DFT results

Within rev-vdW-DF2//r2SCAN+rVV10, trichloro(cyclopentadienyl)hafnium adsorbed on amorphous HfO2 with 6.7 OH per nm² (1.19 nm² cell) (remark: not checked against measurements; one patch of a glass that a learned potential made) is found to have a molecular adsorption energy (negative if bound) of -1.95 eV.
Bis(cyclopentadienyl)ruthenium adsorbed on a full inhibitor layer of (dimethylamino)trimethylsilane (bound by SiMe3(NMe2) + H* → SiC3H9* + C2H7N; 2.8 per nm²), less one molecule per cell, on amorphous SiO2 with 4.1 OH per 100 Å² of surface (A = 1.45 nm² per cell) was studied in optB88-vdW//r2SCAN+rVV10 (remark: not checked against measurements; one patch of a glass that a learned potential made; the slab has a lower form), where its molecular adsorption energy (negative if bound) equals -0.90 eV.
Within optB88-vdW//r2SCAN+rVV10, MoO2Cl2 adsorbed on bare Ru(10-10) surface (A = 0.92 nm² per cell) (remark: not checked against measurements; its electronic state is in doubt; r2SCAN+rVV10's magnetism here may be an artefact) is found to have a molecular adsorption energy (negative if bound) of -4.32 eV.
Trimethylaluminium adsorbed on a full inhibitor layer of aniline (bound by aniline → C6H6N* + ½ H2; 2.0 per nm²), less one molecule per cell, on bare W(110) surface (A = 1.48 nm² per cell) was studied in optB88-vdW//r2SCAN+rVV10 (remark: not checked against measurements), where its molecular adsorption energy (negative if bound) equals -1.84 eV.
Within ωB97M-V//r2SCAN+rVV10, tricarbonyl(2,3-dimethylbutadiene)ruthenium adsorbed on amorphous Al2O3 with 7.2 OH per nm² (1.11 nm² cell) (remark: not checked against measurements; one patch of a glass that a learned potential made; the slab has a lower form) is found to have a molecular adsorption energy (negative if bound) of -1.01 eV.
Within optB88-vdW//r2SCAN+rVV10, tetrakis(tert-butoxo)hafnium adsorbed on a full inhibitor layer of ethanol (bound by EtOH → C2H5O* + ½ H2; 4.7 per nm²), less one molecule per cell, on bare Cu(111) surface (A = 1.48 nm² per cell) (remark: not checked against measurements) is found to have a molecular adsorption energy (negative if bound) of -1.24 eV.
Within r2SCAN+rVV10, (1-ethyl-1,4-cyclohexadiene)(ethylbenzene)ruthenium adsorbed on a full inhibitor layer of pyridine (bound by pyridine → C5H4N* + ½ H2; 4.5 per nm²), less one molecule per cell, on clean (100)-oriented TiN surface (A = 1.78 nm² per cell) (remark: not checked against measurements; its electronic state is in doubt) is found to have a molecular adsorption energy (negative if bound) of -0.65 eV.
Tricarbonyl(trimethylenemethane)ruthenium adsorbed on a full inhibitor layer of acetic acid (bound by AcOH → C2H3O* + O* + ½ H2; 3.9 per nm²) on bare Mo(110) (1.54 nm² cell) was studied in r2SCAN+rVV10 (remark: not checked against measurements; the inhibitors move aside, over an unknown barrier), where its molecular adsorption energy (negative if bound) equals -0.52 eV.
Within optB88-vdW//r2SCAN+rVV10, bis(ethylbenzene)molybdenum adsorbed on non-crystalline Si3N4 with 4.3 surface NH2 and 4.3 surface NH per square nanometer (A = 1.16 nm² per cell) (remark: not checked against measurements; a structure isn't fully relaxed; crowded by its periodic images; one patch of a glass that a learned potential made; the slab has a lower form) is found to have a molecular adsorption energy (negative if bound) of -1.24 eV.